First-principles data

According to LDA, neutral Siᵢ in ordered Ge₀.₆₂₅Si₀.₃₇₅ (space group Amm2, orthorhombic) (cell size N_atoms = 48) has a computed energy gap between occupied and unoccupied states of 0.165 eV.

According to HISS, Sr substituting for Cd in stannite Cu2CdSnS4 (space group I-42m) (1 in 4) has a computed energy gap between occupied and unoccupied states of 1.544 eV.

At the HSE06 level, a neutral Zn interstitial in Sr2CuZn2Sb3 (space group P63/mmc) (48-atom cell) shows a computed energy gap between occupied and unoccupied states of 0.000 eV.

At the optB86b-vdW level, CdAs₂ (cadmium diarsenide) (space group I4₁22, tetragonal) shows a computed energy gap between occupied and unoccupied states of 0.182 eV.